At the r2SCAN+rVV10 level, C₁₄H₁₆CuF₆N₈O₆S₂ in P1̄, triclinic shows a site-resolved magnetic moment (Cu) of 0.68 μB. According to r²SCAN, Sc₆IrGe₂ in P6̄2m, hexagonal has a site-resolved magnetic moment (Ge) of -0.04 μB. At the r²SCAN level, Fe₃B₂ in P4/mbm, tetragonal shows a site-resolved magnetic moment (B) of -0.07 μB. At the r²SCAN level, HfVFe₄ in F4̄3m, cubic shows a site-resolved magnetic moment (Hf) of -0.40 μB, a site-resolved magnetic moment (V) of -2.18 μB and a site-resolved magnetic moment (Fe) of 2.48 μB. According to r²SCAN, NiUS₃ in Pnma, orthorhombic has a site-resolved magnetic moment (U) of 1.92 μB. According to r²SCAN, tetragonal NbRu has a site-resolved magnetic moment (Nb) of 0.06 μB and a site-resolved magnetic moment (Ru) of 0.37 μB. At the r²SCAN level, Ti₅CrRu₆ in Immm, orthorhombic shows a site-resolved magnetic moment (Cr) of 2.59 μB. According to r2SCAN+U+rVV10, Rb4NaCr3Br12 in Im-3m has a site-resolved magnetic moment (Cr) of 3.38 μB. At the r²SCAN level, MoMn₃B₄ in Pm, monoclinic shows a site-resolved magnetic moment (Mo) of -0.04 μB. At the r2SCAN+rVV10 level, Cs₂AgPuCl₆ in Fm3̄m, cubic shows a site-resolved magnetic moment (Pu) of 4.68 μB. According to r²SCAN, VPd₂Pt₄ in C2/m, monoclinic has a site-resolved magnetic moment (V) of 1.37 μB and a site-resolved magnetic moment (Pd) of -0.06 μB. According to r²SCAN, CuSnF₆ in C2/c, monoclinic has a site-resolved magnetic moment (Cu) of 0.80 μB.